Calculated properties

LAK on r2SCAN geometries run on zinc-blende SiC (3C, F-43m) containing 4.5×10²⁰ N atoms/cm³ in place of 0.926% of the Si atoms, periodic doping, neutral charge state, lattice vectors held at pristine r2SCAN values, 3m symmetry at the dopant, SOC off (remark: not checked against measurements) finished: N-projected weight of the conduction-band edge = 1.1 %, difference in conduction band edge energy between spin channels (minority minus majority) = -0.024 eV